(10-10)-cut slab of B4 (wurtzite, P63mc) AlN with 6 cationic layers and vacuum on both sides, 3×2 cell, bare, 1 Sc_Al per 92 Å² cell, dopants in the second cation layer
functional: one-shot HSE06 on r2SCAN+rVV10 orbitals and geometries
remark: the same calculation in r2SCAN+rVV10 missed its lab check
scandium segregation energy relative to the mid-slab position, negative values favorable: -0.118 eV per Sc